First-principles data

1. amorphous InGaZnO4 (cooled at 270 K/ps), O atom (bonded to 2 In, 1 Ga and 1 Zn at 1.89 to 2.24 Å), defect-free, quenched sample 8: r2SCAN with semicore states (remark: such values missed their lab check; a learned potential made the glass) quadrupole coupling C_Q of ¹⁷O -3.18 MHz